At the PBEsol level, neutral antisite Nb on the Hf sublattice (site 2 of 2) in Hf2ZrNbN4 [Pmm2, orthorhombic] (32-atom cell) shows a density of electronic states g(E) within roughly 0.4 eV on either side of the Fermi level of 0.329 states/eV per atom.